Computed values

Compound	System	Theory	Remark	Initial-state part of the S 2p3/2 shift (relative to S bonded to 3 O and C in gaseous MeSO3H, after adding the adsorbate-free surface's work function) [eV]
(111) surface of TiN with a full NH overlayer where the next nitrogen layer would lie	S atom (in CH3O3S, which has no bond to the surface; bonded to 3 O and C) of reacted MeSO3H (split into CH3O3S (with no bond to the surface) and H (on N)), adsorption density 1.08 nm⁻²	r²SCAN ΔSCF on r²SCAN+rVV10 geometries	not checked against measurements; an idealized termination; other products may be lower	-2.86